Simulation summary

[r2SCAN] Lu₂O₂(CO₃) (Cmcm, #63): D_calc = 7.98 g cm⁻³, decomposition energy (negative if stable) = -6 meV atom⁻¹, cohesive energy = 6.81 eV atom⁻¹
[r2SCAN] TiTa2Nb2Ni14Te (I4mm): E_form = -0.3 eV atom⁻¹